Boltzmann equation in PET-MAD, on a structure that the potential relaxed and DFT didn't run on CuAlSeS [#24], temperature: 300 finished: mean lattice thermal conductivity at 300 K by the Boltzmann equation in a learned potential = 4.52 W/(m K), lattice thermal conductivity in its best direction at 300 K by the Boltzmann equation in a learned potential = 4.57 W/(m K), lattice thermal conductivity in its worst direction at 300 K by the Boltzmann equation in a learned potential = 4.50 W/(m K), ratio of the best direction's lattice thermal conductivity to the worst's at 300 K by the Boltzmann equation in a learned potential = 1.02, mean lattice thermal conductivity with one isotope of each element at 300 K by the Boltzmann equation in a learned potential = 4.56 W/(m K), mean width of the phonons, as a share of their frequency, at 300 K by the Boltzmann equation in a learned potential = 2.87 %
PBEsol run on TbS (terbium monosulfide) [#221], wavelength: 633, thickness: 10 finished: yellowness b* = -7, chroma C* = 9, share of sunlight that a flat surface absorbs = 53 %, transmittance of daylight through a film 10 nm thick = 70 %, width of the hyperbolic range of photon energy = 0.00 eV, contrast of the reflectance between polarisations at 633 nm = 0 points
r2SCAN run on Ti6Ga2C [P4/mmm] finished: redness a* less yellowness b* = -3.4
r2SCAN run on Zn₃InGaO₆ [#160] finished: lattice thermal conductivity in its best direction at 300 K by the Boltzmann equation in r2SCAN = 27.76 W/(m K)
r2SCAN run on kappa-phase Hf₉Mo₄Co, (213̄1) slab, treated as non-magnetic finished: surface energy = 2.4 J/m2
HSE06 run on YSc₂N₃ [#164] finished: calculated least direct gap = 1.76 eV, calculated band gap with spin-orbit coupling = 0.89 eV, density = 4.94 g/cm³, energy above competing phases = 54 meV/atom
r2SCAN run on SnGe2Si [I-42d] finished: net magnetic moment = 0.0 μB/atom
r2SCAN run on Hf2CuGe4 [Cmcm] finished: phonon-limited resistivity at 300 K = 26 μΩ cm
r2SCAN+rVV10 run on beta-VO(SO4) [Pnma] finished: formation energy = -2.0 eV/atom; vs measured: VO(SO4) (phase not stated): formation enthalpy -1309 kJ/mol (298 K)
r2SCAN, with independent particles run on Sc₆FeSb₂ [#189] finished: film's extinction coefficient k at 365 nm = 2.20, film's refractive index n at 365 nm = 2.55
r2SCAN run on PrHfSbO₆ [#149] finished: shear modulus = 64 GPa, Young's modulus = 168 GPa
HSE06 run on BaAu2SiSe4 [I222] finished: least vertical distance from the electrons' band to the next, near its edge, in HSE06, up to 5 eV = 1.06 eV